Calculations on interstitial carbon at the coincidence boundary between RuAl(110) and the N-terminated TiN(111) surface (area per solute 1.64 nm², supercell with 13:21 surface cells, rotation angle 11.3°, in-plane strains in TiN of 1.7% and -1.2%) with r2SCAN (remark: not checked against measurements; an idealized interface, with no sites tried inside the TiN; the host has moments that may be an artifact) yield a free-surface segregation energy from an interstitial site in bulk RuAl (negative if bound) (solute on the TiN fracture surface) of -0.49 eV. Calculations on hydrogen interstitial at the coincident-site interface joining RuAl(110) to the Ta-terminated WC-type TaN(0001) face (area per solute 1.51 nm², supercell with 6:10 surface cells, rotation angle 24.7°, in-plane strains in TaN of 1.6% and -0.5%) with r2SCAN (remark: not checked against measurements; an idealized interface, with no sites tried inside the TaN; its electronic state is unsure; the host has moments that may be an artifact; the conductor would break within itself first) yield a free-surface segregation energy from an interstitial site in bulk RuAl (negative if bound) (solute on the TaN fracture surface) of -1.82 eV.